Simulation summary

formula  theory  remark  result
glassy Ge0.29Sb0.11Se0.6  r2SCAN with HSE06's shift  a learned potential made the glass; this method failed a lab check: Tauc gap, between like materials  calculated optical band gap (Tauc) 1.41 eV
glassy Ge0.22Si0.28Se0.5  r2SCAN with HSE06's shift  a learned potential made the glass; this method failed a lab check: Tauc gap, between like materials  calculated optical band gap (Tauc) 1.49 eV
glassy Hf0.36Nb0.29Y0.29Si0.06O2  r2SCAN with HSE06's shift  a learned potential made the glass  calculated optical band gap (Tauc) 4.44 eV; refractive index n at λ = 633 nm 2.093
glassy Ga0.3Ge0.25Te0.12Se0.33  r2SCAN with HSE06's shift  a learned potential made the glass; this method failed a lab check: Tauc gap, between like materials  calculated optical band gap (Tauc) 1.03 eV
glassy silicon boron calcium oxynitride (B/(Si+B+Ca) = 0.3, Ca/(Si+B+Ca) = 0.13, N/(N+O) = 0.54)  r2SCAN with HSE06's shift  a learned potential made the glass  calculated optical band gap (Tauc) 4.79 eV; refractive index n at λ = 633 nm 1.778
glassy Hf0.66Ti0.2Zr0.08Si0.06O2  r2SCAN with HSE06's shift  a learned potential made the glass  calculated optical band gap (Tauc) 4.36 eV; refractive index n at λ = 633 nm 2.128
glassy Hf0.45Al0.26Zr0.22Ti0.07O1.87  r2SCAN with HSE06's shift  a learned potential made the glass  calculated optical band gap (Tauc) 4.35 eV; refractive index n at λ = 633 nm 2.072
amorphous Ge–As–Te–S (17 at.% Ge, 30 at.% As, 44 at.% Te and 9 at.% S)  r2SCAN with HSE06's shift  a learned potential made the glass; this method failed a lab check: Tauc gap, between like materials  calculated optical band gap (Tauc) 0.769 eV
glassy Ge0.27As0.12Sb0.1Te0.51  r2SCAN with HSE06's shift  a learned potential made the glass; this method failed a lab check: Tauc gap, between like materials  calculated optical band gap (Tauc) 0.705 eV
amorphous Bi62Ti24Hf14 oxide  r2SCAN with HSE06's shift  a learned potential made the glass  calculated optical band gap (Tauc) 3.57 eV; refractive index n at λ = 633 nm 2.339
glassy Hf0.7Al0.24Zr0.06O1.88  r2SCAN with HSE06's shift  a learned potential made the glass  calculated optical band gap (Tauc) 5.52 eV; refractive index n at λ = 633 nm 2.031
glassy Si0.95Ge0.05O2  r2SCAN with HSE06's shift  a learned potential made the glass  calculated optical band gap (Tauc) 7.33 eV; refractive index n at λ = 633 nm 1.448
glassy Sn0.8Si0.2O2  r2SCAN with HSE06's shift  a learned potential made the glass  calculated optical band gap (Tauc) 2.68 eV; refractive index n at λ = 633 nm 1.950
amorphous Hf58Al36Zr6 oxide  r2SCAN with HSE06's shift  a learned potential made the glass  calculated optical band gap (Tauc) 5.57 eV; refractive index n at λ = 633 nm 1.977
glassy Si0.66B0.19Ge0.15O1.905  r2SCAN with HSE06's shift  a learned potential made the glass  calculated optical band gap (Tauc) 6.60 eV; refractive index n at λ = 633 nm 1.461
glassy Zr0.5Ta0.28Nb0.22O2.25  r2SCAN with HSE06's shift  a learned potential made the glass  calculated optical band gap (Tauc) 4.53 eV; refractive index n at λ = 633 nm 2.178
glassy Ge0.19Te0.17S0.64  r2SCAN with HSE06's shift  a learned potential made the glass; this method failed a lab check: Tauc gap, between like materials  calculated optical band gap (Tauc) 1.48 eV
amorphous Si29In17Se54  r2SCAN with HSE06's shift  a learned potential made the glass; this method failed a lab check: Tauc gap, between like materials  calculated optical band gap (Tauc) 1.22 eV
glassy silicon zirconium oxynitride (Zr/(Si+Zr) = 0.17, N/(N+O) = 0.83)  r2SCAN with HSE06's shift  a learned potential made the glass  calculated optical band gap (Tauc) 3.56 eV; refractive index n at λ = 633 nm 2.123
amorphous Hf83Ba17 oxide  r2SCAN with HSE06's shift  a learned potential made the glass  calculated optical band gap (Tauc) 5.47 eV; refractive index n at λ = 633 nm 2.023
glassy Nb0.6La0.4O2.1  r2SCAN with HSE06's shift  a learned potential made the glass  calculated optical band gap (Tauc) 4.53 eV; refractive index n at λ = 633 nm 2.117
glassy silicon magnesium oxynitride (Mg/(Si+Mg) = 0.28, N/(N+O) = 0.4)  r2SCAN with HSE06's shift  a learned potential made the glass  calculated optical band gap (Tauc) 5.13 eV; refractive index n at λ = 633 nm 1.754
glassy Sn0.12Ge0.16Se0.72  r2SCAN with HSE06's shift  a learned potential made the glass; this method failed a lab check: Tauc gap, between like materials  calculated optical band gap (Tauc) 1.49 eV
melt-quenched amorphous Hf-Ge-O (cation ratio Hf:Ge = 93:7)  r2SCAN with HSE06's shift  a learned potential made the glass  calculated optical band gap (Tauc) 5.45 eV; refractive index n at λ = 633 nm 2.065
amorphous Al31Ba25Si25B19 oxide  r2SCAN with HSE06's shift  a learned potential made the glass  calculated optical band gap (Tauc) 6.11 eV; refractive index n at λ = 633 nm 1.605
glassy Ge0.27Te0.14Se0.59  r2SCAN with HSE06's shift  a learned potential made the glass; this method failed a lab check: Tauc gap, between like materials  calculated optical band gap (Tauc) 1.27 eV
glassy Ge0.13As0.42Te0.25Se0.2  r2SCAN with HSE06's shift  a learned potential made the glass; this method failed a lab check: Tauc gap, between like materials  calculated optical band gap (Tauc) 0.945 eV
glassy Lu0.5Ta0.5O2  r2SCAN with HSE06's shift  a learned potential made the glass  calculated optical band gap (Tauc) 5.02 eV; refractive index n at λ = 633 nm 2.038
glassy Sn0.57In0.35Zn0.08O1.75  r2SCAN with HSE06's shift  a learned potential made the glass  calculated optical band gap (Tauc) 2.11 eV; refractive index n at λ = 633 nm 2.099
amorphous Si64B36 oxide  r2SCAN with HSE06's shift  a learned potential made the glass  calculated optical band gap (Tauc) 8.38 eV; refractive index n at λ = 633 nm 1.455
glassy Si0.78P0.12Y0.1O2.01  r2SCAN with HSE06's shift  a learned potential made the glass  calculated optical band gap (Tauc) 7.04 eV; refractive index n at λ = 633 nm 1.537
glassy lanthanum aluminum oxynitride (Al/(La+Al) = 0.12, N/(N+O) = 0.32)  r2SCAN with HSE06's shift  a learned potential made the glass  calculated optical band gap (Tauc) 3.05 eV; refractive index n at λ = 633 nm 2.301